{"compound": "Ba₃Mg₂As₂F₄", "space_group": "I4/mmm, no. 139", "method": "hybrid DFT (HSE06)", "calculated band-gap energy [eV]": 2.29}
{"compound": "Na₂CaTa₂Nb₂O₈", "space_group": "P2/m, no. 10", "method": "hybrid DFT (HSE06)", "calculated band-gap energy [eV]": 2.13}
{"compound": "CsSbTe₄", "space_group": "P2₁/m, no. 11", "method": "hybrid DFT (HSE06)", "calculated band-gap energy [eV]": 0.00}
{"compound": "Sn₃As₃P", "space_group": "I2₁3, no. 199", "method": "hybrid DFT (HSE06)", "calculated band-gap energy [eV]": 1.19}